DFT results

monolayer arsenene on NiSi2(110)
functional: r²SCAN+rVV10
unrelaxed work of separation: 0.624 J/m²
spacing: 2.49 Å
work function of the contact: 4.82 eV
change of vacuum level on adding the sheet: -0.518 eV

single-layer MoSe2 supported on Ru(10-11)
functional: r²SCAN+rVV10
unrelaxed work of separation: 1.49 J/m²
spacing: 2.27 Å
work function of the contact: 5.08 eV
change of vacuum level on adding the sheet: -0.493 eV